amorphous InGaZnO4 of low density (4.75 g/cm³), H atom (of a hydroxyl; nearest O at 1.002 and 1.61 Å; its O has Ga at 1.96 Å (which has 3 O), Ga at 2.17 Å (5 O), In at 2.22 Å (5 O)) at an O vacancy holding two H (charge +2; as one H on metal and a hydroxyl; the missing O was bonded to 1 Ga and 2 Zn; nearest metals Ga at 1.8 Å, Zn at 2.5 Å, Zn at 2.8 Å, In at 3.1 Å and Ga at 3.7 Å) by LAK on r2SCAN geometries (remark: such values missed their lab check, which had only other elements; a learned potential made the glass) -> ²H quadrupole coupling constant C_Q 0.184 MHz, η_Q 0.02